SOGGA predicts that a (0 1 0)-oriented surface of NiPS (No. 14) (8.2 Å thick) has a work function φ of 5.22 eV.